Computed values

Calculations on the Ru_Al-O_i pair in cubic Al (Fm-3m, #225) (108-site supercell, pair separation 4.35 Å, 1 common host neighbor, O coordinated by 4 Al) with r²SCAN yield a minimum O-Al distance of 1.86 angstrom.

Calculations on the O interstitial at the asymmetric Σ75 (3 -4 0)/(2 -11 10) GB (θ = 52.2°) in CsCl-structured NiAl (141 sites prescreened with a machine-learned potential, this one at rank 45 from the most stable, 0.81 solute atoms per square nanometre) with r²SCAN yield a minimum O-Al distance of 1.74 angstrom and a volume of the Voronoi polyhedron around the O solute of 10.1 Å3.